Calculated properties

bare Cu(110), reaction HfCl4 → HfCl3* + Cl* at a full inhibitor layer of butanethiol (bound by BuSH → C4H9S* + ½ H2; 5.6 per nm²), less one molecule per cell,, 1.08 nm² cell
functional: r2SCAN+rVV10
remark: the inhibitors move aside, over an unknown barrier
transition-state Hf–Cl distance (reacting atoms): 3.07 angstrom
transition-state Hf–Cu distance (reacting atoms): 2.90 angstrom
transition-state Cl–Cu distance (reacting atoms): 2.79 angstrom

Ru (0001), bare, reaction HfCl4 → HfCl3* + Cl* at a full inhibitor layer of 1,3-diisopropylimidazol-2-ylidene (bound by IiPr → C9H15N2* + ½ H2; 1.9 per nm²), 1.57 nm² supercell
functional: r2SCAN+rVV10
remark: an unconfirmed saddle; the inhibitors move aside, over an unknown barrier
transition-state Hf–Cl distance (reacting atoms): 2.94 angstrom
transition-state Hf–Ru distance (reacting atoms): 2.53 angstrom
transition-state Cl–Ru distance (reacting atoms): 2.62 angstrom

CoSi2(111) (bare, Si-Co-Si termination), reaction HfCl4 → HfCl3* + Cl* at a full inhibitor layer of butanethiol (bound by BuSH → C4H9S* + H*; 3.6 per nm²), 1.10 nm² supercell
functional: r2SCAN+rVV10
remark: an unconfirmed saddle
transition-state Hf–Cl distance (reacting atoms): 3.02 angstrom
transition-state Hf–Si distance (reacting atoms): 2.76 angstrom
transition-state Cl–Si distance (reacting atoms): 2.33 angstrom

bare W(110), reaction HfCl4 → HfCl3* + Cl* at a full inhibitor layer of 1-octanethiol (bound by OctSH → C8H17S* + ½ H2; 6.1 per nm²), less one molecule per cell,, 1.48 nm² cell
functional: r2SCAN+rVV10
remark: the inhibitors move aside, over an unknown barrier
transition-state Hf–Cl distance (reacting atoms): 3.45 angstrom
transition-state Hf–W distance (reacting atoms): 3.90 angstrom
transition-state Cl–W distance (reacting atoms): 2.39 angstrom

Ta (110), bare, reaction HfCl4 → HfCl3* + Cl* at a full inhibitor layer of aniline (bound by aniline → C6H6N* + ½ H2; 2.4 per nm²), 1.23 nm² supercell
functional: r2SCAN+rVV10
remark: an unconfirmed saddle
transition-state Hf–Cl distance (reacting atoms): 2.80 angstrom
transition-state Cl–Ta distance (reacting atoms): 4.11 angstrom